Computed values

With PBE, we obtain for HgZnSe2 (P63mc) (P3m1 order with 50% unlike pairs) a density ρ of 6.498 g/cm3 and a nearest-neighbor distance averaged over all atoms of 2.549 Å.